DFT results

InZnPtBa (space group R3m) by r2SCAN+SOC → mean atomic volume 27 Å3/atom
KMnCl3 (space group P-1), neutral Mn vacancy, 30-atom cell, from the pure elements by r2SCAN+rVV10 (remark: doubtful: it includes the strain energy of another functional's geometry) → formation energy 4.5 eV
Zn3CdSe2Te2(010) slab (space group Cm), film 8.4 angstroms in thickness by HISS → theoretical band gap Eg 3.0 eV
In5NP4 (space group R3m) by PBEsol → mean atomic volume 23 Å3/atom